Task: estimate the DFT-PBEsol result for CaCu2Se2 (P-3m1).
Answer: lowest Γ-point phonon frequency excluding acoustic modes (imaginary reported as negative) 50.59 cm⁻¹

Task: estimate the DFT-HSE06 result for ZnO (F-43m) (+2.4% uniaxial deformation along [001], cell otherwise fixed).
Answer: calculated lowest direct band-gap energy E_dir 2.305 eV, E(ε) − E(0) 3.700 meV per atom and σ (uniaxial, tension positive) 4.114 GPa
In the lab, unstrained ZnO (zinc blende, F-43m) shows a band gap of 3.27 eV.

Task: estimate the DFT-PBEsol result for ordered CuIn0.5Al0.5SeS (P1).
Answer: compression modulus 75 GPa

Task: estimate the DFT-HSE06 result for Sc2SnN (R-3m).
Answer: DOS near E_F (about ±0.2 eV) 0.234 states/eV per atom and average v_F 6.681 10⁵ m/s

Task: estimate the DFT-r2SCAN result for NaAlI4 (I-4).
Answer: density ρ 3.248 g/cm^3, mean nearest-neighbor separation 2.649 Å, unit-cell edge length a 7.240 Å, unit-cell edge length c 10.88 Å and Na-site bond length averaged over the 4 nearest neighbours 3.117 Å

Task: estimate the DFT-HSE06 result for CoNi3Fe2 (P2/m) (remark: doubtful: the cell isn't fully relaxed).
Answer: calculated band gap E_g 0.00 eV

Q: What does DFT-HSE06 give for Mg2ScPd3 (P4/mmm) (+3% uniaxial strain along [110]) (remark: doubtful)?
A: The E(ε) − E(0) is 7.628 meV per atom.

Task: estimate the DFT-r2SCAN result for Al2ScSn (P4/mmm) (at the lattice parameters of Mg2ScSn).
Answer: mean nearest-neighbor separation 3.080 Å and Al-site bond length averaged over the 12 nearest neighbours 3.131 Å

Q: What does r2SCAN+rVV10 give for stannite-type Cu2MnSnS4 (biaxial ε_∥ = +1.5%, (110) plane)?
A: The volume per atom is 20.4 A^3/atom.

Q: What does DD-r2SCANH give for CdIn2GeO6 (R3)?
A: The calculated band gap E_g is 3.63 eV.

Task: estimate the DFT-r2SCAN result for Ag2GeSSe2 (Imm2) (remark: without LO-TO splitting).
Answer: highest Γ-point phonon frequency 295 cm⁻¹

Task: estimate the MS2 result for MgAuAl4 (C2/m).
Answer: DOS near E_F (about ±0.2 eV) 0.349 states/eV per atom

Task: estimate the DFT-r2SCAN result for CdSe (P4_2/mnm) (remark: without LO-TO splitting).
Answer: highest Γ-point phonon frequency 191 cm⁻¹

Task: estimate the SevenNet-l3i5 (machine-learned potential) result for LaPdInGa2 (I-4m2) (remark: without LO-TO splitting).
Answer: highest Γ-point phonon frequency 223 cm⁻¹

Task: estimate the DFT-HSE06 result for low quartz (SiO2) (uniaxial [0001] strain of +1.5%).
Answer: calculated band gap E_g 7.77 eV
Measurements on unstrained SiO2 (quartz, P3121) find a band gap of 9.0 eV (approximate).

Q: What does DFT (LDA) give for ordered Zr0.5Ti0.5Se1.5S1.5 (Pm)?
A: The volume per atom is 19.8 A^3/atom.

Task: estimate the r2SCAN+D3(BJ) result for BSe (R-3m) (+1.6% (0001) biaxial strain, out-of-plane dimension fixed).
Answer: lowest Γ-point phonon frequency excluding acoustic modes (imaginary reported as negative) 131.7 cm⁻¹

Task: estimate the DFT-r2SCAN result for ordered Mg0.375Zn0.625S (P3m1).
Answer: volume per atom 20.7 A^3/atom

Q: What does DFT (LDA) give for SrZnSi (P6_3/mmc)?
A: The DOS near E_F (about ±0.2 eV) is 0.261 states/eV per atom.

Q: What does SOGGA11 give for Au5Si (P-62m)?
A: The volume per atom is 17.2 A^3/atom.

Q: What does DFT-HSE06 give for ScAg5Si (P4/mmm)?
A: The DOS near E_F (about ±0.2 eV) is 0.377 states/eV per atom.

Task: estimate the DFT-HSE06 result for Ir3Zn (Pmmm).
Answer: formation enthalpy -0.03 eV/atom

Q: What does PET-MAD-S 1.6 (machine-learned potential) give for HfRuN (P4/nmm)?
A: The lowest Γ-point phonon frequency excluding acoustic modes (imaginary reported as negative) is 92.13 cm⁻¹.

Task: estimate the DFT-HSE06 result for Si3N (P6322).
Answer: calculated band gap E_g 0.00 eV

Q: What does DFT-PBEsol give for Cu2GaBTe2Se2 (C2)?
A: The isotropic aggregate V_P is 4.425 km/s, the polycrystalline shear wave velocity is 2.388 km/s and the Debye temperature (elastic) is 286.0 K.

Task: estimate the r2SCAN+D3(BJ) result for Sr4OSe3 (P4/mmm).
Answer: hole effective mass (harmonic mean over directions) 0.528 m₀

Task: estimate the PBEsol+DMFT result for LiVCoAl (F-43m) (-1.2% biaxial strain in the (001) plane).
Answer: calculated band gap E_g 0.20 eV

Task: estimate the SOGGA result for YSc2InN4 (P4/mmm) (biaxial ε_∥ = -1%, (001) plane).
Answer: E(ε) − E(0) 3.390 meV per atom and average of the two in-plane principal stresses (tension taken as positive) -4.299 GPa

Q: What does DFT-PBEsol give for Li2GeS3 (Imm2)?
A: The lowest Γ-point phonon frequency excluding acoustic modes (imaginary reported as negative) is 76.92 cm⁻¹, the ε_∞ (isotropic average) is 4.900 and the orientationally averaged refractive index in the long-wavelength limit is 2.214.

Task: estimate the DFT-HSE06 result for Ca2FeCo3Si2P2 (C2) (biaxial ε_∥ = +1.2%, (001) plane).
Answer: DOS near E_F (about ±0.2 eV) 0.221 states/eV per atom, E(ε) − E(0) 3.454 meV per atom and average of the two in-plane principal stresses (tension taken as positive) 3.232 GPa

Q: What does MACE-MPA-0 (machine-learned potential) give for PbHg4S5 (Imm2) (remark: without LO-TO splitting)?
A: The highest Γ-point phonon frequency is 241 cm⁻¹.

Task: estimate the DFT-r2SCAN result for GeTi3O8 (P2/m).
Answer: volume per atom 10.2 A^3/atom